crystal	symmetry	system	method	net spin moment [μ_B/atom]
AuNiO2	P6_3/mmc, No. 194	-	HSE06 hybrid DFT	0.25
TiVNb2O8	Immm, No. 71	-	AM05	0.21
MnZn3Te4	P-42m	+1.6% biaxial strain in the (110) plane, other dimensions held	DFT (PBEsol)	0.00
BaNiZnF6	P312, No. 149	-	PBEsol+U	0.22